Simulation summary

BEEF-vdW on rev-vdW-DF2 geometries gives an ordered monolayer of the carboxylic acid C12H24O2 (R-COOH → RCOO* + ½ H2, R = undecyl) on bare Cu(100) (3.94 molecules per nm², 1 per cell) (remark: this kind of calculation missed its lab check; such changes were mostly too negative) a change in work function after coating (Δφ) of -0.68 eV.